When a surface Ru atom (bonded to H and 9 Ru, and to C of the adsorbate; level with the adsorbate-free surface's top heavy atom; one of 2 alike) beside intact adsorbed Hf(MeCp)2Me(OMe) on bare Ru(0001) surface (at a coverage of 0.63/nm²) is calculated with r²SCAN ΔSCF on r²SCAN+rVV10 geometries (remark: its lab check passed, but had no case like this; partly dissociated, with a bond stretched by over 18%; at best metastable, as a reacted form is lower), the BE(Ru 3d5/2) relative to the Fermi edge with single-line experimental calibration is 279.68 eV, the Ru 3d5/2 CLS relative to the substrate component is -0.31 eV, the initial-state part of BE(Ru 3d5/2) − BE(substrate Ru 3d5/2) is -0.27 eV and the core-hole screening contribution to the Ru 3d5/2 BE shift relative to the substrate signal is -0.04 eV.